CoSnSi [#216] by r2SCAN → crystal density 7.16 g/cm³, E_hull (compound itself excluded from the hull) 334 meV per atom, energy of cohesion 4.20 eV atom⁻¹, electronic density of states at the Fermi level N(EF) 0.41 per eV per atom
Hf3GeC2 [#194] by r2SCAN → bulk modulus K 185 GPa
(121) Rh2ZrSi surface [#62] by r2SCAN → E_vac − EF 4.25 eV
Ta2BS [#194] by r2SCAN → ωp,min over all directions 4.48 eV, intraband plasma frequency maximised over crystal directions 5.67 eV, Drude plasma frequency for E ∥ a 5.67 eV, unscreened plasma frequency along b 5.67 eV, plasma energy along the c direction 4.48 eV, rms group velocity of electrons at the Fermi energy 7.30 10⁵ m/s
octalithium silicate [#185] by r2SCAN → shear modulus 62 GPa, Young's modulus E 149 GPa
magnesium antimonate [#136], gap: HSE06, wavelength: 589, thickness: 500 by an independent-particle absorption spectrum (r²SCAN, shifted to HSE06's gap) → theoretical absorption onset relative to the band gap 0.77 eV, index of refraction at 589 nm 1.92, optical anisotropy Δn (589 nm) 0.080; vs measured: refractive index 1.885 (bystromite, at 589 nm)
L21 ScPd2In by r²SCAN, for the best-conducting or the mean polarisation (remark: above a zero of ε1 at 2.12 eV that is too damped to count) → first plasmon energy Ep (best-conducting or mean polarisation) 11.81 eV
(10-14) Zn4Ta2O9 surface [#165] by r2SCAN → surface energy γ 1.04 J/m^2
HfSnO4 [#13], temperature: 300 by Boltzmann equation in r²SCAN → lattice thermal conductivity (κxx + κyy + κzz)/3 at room temperature (r2SCAN, BTE) 16.01 W m-1 K-1, minimum principal component of κph(300 K) from the BTE at the r²SCAN level 13.01 W m-1 K-1, κL anisotropy (max/min) at room temperature from the r²SCAN phonon BTE 1.39, mean phonon Γ/ω (r2SCAN, 300 K) 1.1 %, wave-like tunneling fraction of the lattice thermal conductivity at room temperature calculated with r2SCAN 1.96 %
(100) DyIr2Si2 surface [#129] by r2SCAN → E_vac − EF 4.35 eV
TiRu3O8 [#71] by r2SCAN → ΔEf -1.68 eV atom⁻¹
Bi3TaO7 [#2] by DD-RSH-CAM with spin-orbit coupling → theoretical smallest vertical gap relative to the band gap Eg, both from DD-RSH-CAM 0.20 eV
(231) VAu4 surface [#87] by r2SCAN → surface energy γ 1.14 J/m^2
NaNdBr4 [#2] by r2SCAN (remark: 4f moments left out) → magnetic moment per atom 0.00 Bohr magnetons per atom
Lu3AlO6 [#148] by Boltzmann equation in r²SCAN → fraction of the phonon thermal conductivity carried by interband tunneling at room temperature (r2SCAN BTE) 3.56 %, κL anisotropy (max/min) at room temperature from the r²SCAN phonon BTE 1.13, minimum principal component of κph(300 K) from the BTE at the r²SCAN level 10.60 W m-1 K-1, average frequency-normalised phonon linewidth at room temperature (Boltzmann transport, r2SCAN) 1.49 %, lattice thermal conductivity (κxx + κyy + κzz)/3 at room temperature (r2SCAN, BTE) 11.50 W m-1 K-1, r²SCAN κl,avg at room temperature and grain size d = 20 nm 2.92 W m-1 K-1
ThCu2Si2 [I4/mmm], (112) surface by r2SCAN → E_vac − EF 4.32 eV
(11-1) Zr3ON surface [#12] by r2SCAN → surface energy γ 1.97 J/m^2
CuCd2GaSe2S2 [#8] by r²SCAN+rVV10 → shear modulus 20 GPa, Young's modulus E 53 GPa
TlLaI [#166] by HSE06+D3 → volume 35.0 Å^3/atom
NbGa3 [#139] by anisotropic Eliashberg theory in PBEsol → Tc (aniso. Eliashberg) 0.0 K
AgMgGaTe3 [#8], temperature: 600, bands: hse06, doping: 19 by Boltzmann transport at a constant relaxation time (r²SCAN's bands fitted to HSE06's, with spin-orbit coupling) → S (ne = 10¹⁹ cm⁻³, T = 600 K, constant τ) -305 μV K⁻¹, electron conductivity effective mass at 600 K and a carrier concentration of 10¹⁹ cm⁻³ 0.26 m_e, Fermi surface complexity factor at an electron concentration of 10¹⁹ cm⁻³ and 600 K 2.9, power factor S²σ at optimal electron doping at 600 K for a relaxation time of 10 fs 22.5 μW/(cm K²), doping-optimised n-type power factor along the most favourable axis at 600 K for a 10 fs scattering time 66.0 μW/(cm K²), n-type PF_best/PF_worst at 600 K and the optimal doping for the best axis 63.4
La3FeO6 [Cmc21] by a learned potential, Reuss's bound at 300 K, on a structure that the potential relaxed and DFT didn't → MLIP-predicted bulk modulus (Reuss average) at room temperature 122.3 GPa
PbAuO2 [#2] by vdW-DF3-opt2 → crystal density 10.51 g/cm³, E_hull (compound itself excluded from the hull) 51 meV per atom
OsGa3 [P42/mnm], (111) surface by r2SCAN → E_vac − EF 4.36 eV